MgInH5 (space group Immm) was studied in DFT-PBEsol, where its volume per atom equals 12.0 Å^3/atom.

Within MACE-MPA-0 (machine-learned potential), AgCdGaTe$_{2}$Se (space group #9) (biaxial ε$_{∥}$ = +1.5%, (100) plane) is found to have an E$_{strained}$ − E$_{unstrained}$ of 3.085 meV atom⁻¹ and a mean in-plane stress (negative in compression) of 1.038 GPa.

Within DFT-r2SCAN, LaFe2Ga (space group P63/mmc) is found to have a formation energy from the elements of -0.08 eV per atom.

molybdenum(III) bromide (space group #221) was studied in SCAN (remark: not the ground state; doubtful: the result may owe much to the strain of another method's geometry), where its magnetic moment equals 0.75 μB per atom.

Pd$_{2}$BiTe$_{3}$ (space group #164) was studied in DFT-r2SCAN, where its K$_{0}$ equals 54 GPa.

Sc$_{2}$CoAl$_{4}$Ge$_{2}$ (space group #139) (biaxial ε$_{∥}$ = -1.2%, (100) plane) was studied in r2SCAN+SOC, where its D(E) averaged from about 0.2 eV below to about 0.2 eV above E$_{F}$ equals 0.238 states/eV per atom.

Within DFT-HSE06, Th$_{2}$NAsO (space group #10) is found to have a calculated bandgap of 1.21 eV.

zinc diphosphide (space group #160) was studied in BEEF-vdW, where its D(E) averaged from about 0.2 eV below to about 0.2 eV above E$_{F}$ equals 0.348 states/eV per atom and its average band velocity magnitude at E$_{F}$ equals 8.796 10⁵ m/s.

MoV$_{3}$S$_{6}$Se$_{2}$ (space group #12) was studied in DFT-PBEsol, where its D(E) averaged from about 0.4 eV below to about 0.4 eV above E$_{F}$ equals 0.641 states/eV per atom.

Within SevenNet-0 (machine-learned potential), Fe$_{2}$CoGe (space group #216) (remark: without LO-TO splitting) is found to have a highest Γ-point phonon frequency of 183 1/cm.

Ta$_{5}$Nb$_{5}$Mn$_{2}$ (space group #25) (Pmm2 chemical order, 52% hetero-pairs) was studied in DFT (LDA) (remark: doubtful: it includes the strain energy of another functional's geometry), where its formation energy from the elements equals 0.02 eV per atom.

Within HSE06+D3(BJ), C$_{12}$H$_{12}$S$_{4}$ (space group #14) (at p = 4 GPa) is found to have a calculated smallest valence-to-conduction band gap at the same k-point of 1.924 eV and a harmonic average of the effective mass of holes over crystal directions of 0.615 m₀.

Nb$_{11}$Ta (space group #65) was studied in DFT-HSE06, where its volume per atom equals 17.9 Å^3/atom.

NpNi$_{2}$Sn$_{2}$ (space group #139) was studied in DFT-r2SCAN, where its volume per atom equals 20.1 Å^3/atom.

TiTa$_{2}$W$_{6}$ (space group #162) was studied in EAM (force field) (remark: without LO-TO splitting), where its highest Γ-point phonon frequency equals 280 1/cm.

Mg4LaAl3 (space group P4/mmm) (-1% biaxial strain in the (100) plane) was studied in PET-MAD-S 1.6 (machine-learned potential), where its volume per atom equals 23.6 Å^3/atom.

Within DFT-HSE06, Cs$_{2}$SnCl$_{2}$At$_{2}$ (space group #139) is found to have a formation energy from the elements of -1.53 eV per atom.

Ba5Ga (space group P4/mmm) was studied in TPSS (remark: doubtful: it includes the strain energy of another functional's geometry), where its formation energy from the elements equals -0.11 eV per atom.

MgZrPd$_{2}$ (space group #194) was studied in EAM (force field) (remark: doubtful: it relaxed to a cell whose proportions differ from the given one's by over 8%), where its G$_{VRH}$ equals 25.15 GPa, its VRH Young's modulus equals 70.50 GPa, its total-energy difference E − E_Fm$\bar{3}$m equals 170.7 meV atom⁻¹, its ν$_{H}$ equals 0.402, its longitudinal sound velocity v$_{l}$ (polycrystalline) equals 4.634 km/s and its S-wave velocity of the polycrystalline material equals 1.879 km/s.

TiCoNiAl (space group #131) was studied in DFT-PBEsol, where its D(E) averaged from about 0.4 eV below to about 0.4 eV above E$_{F}$ equals 0.813 states/eV per atom and its total energy with respect to the F$\bar{4}$3m-ordered phase equals 84.07 meV atom⁻¹.

TiZr5N5 (space group C2/m) was studied in MS-B86bl, where its D(E) averaged from about 0.4 eV below to about 0.4 eV above E$_{F}$ equals 0.411 states/eV per atom.

Within DFT-PBEsol, YNi3B2 (space group P6/mmm) is found to have a K$_{0}$ of 204 GPa.

MnPtPdNi (space group #10) was studied in WC, where its D(E) averaged from about 0.2 eV below to about 0.2 eV above E$_{F}$ equals 0.775 states/eV per atom, its average band velocity magnitude at E$_{F}$ equals 3.831 10⁵ m/s, its spin polarization P close to the Fermi level equals -19.51 % and its highest spin magnetic moment among all atomic sites equals 3.811 μ_B.

Within DFT-HSE06, W$_{5}$Al$_{2}$C$_{3}$ (space group #166) is found to have a calculated bandgap of 0.00 eV.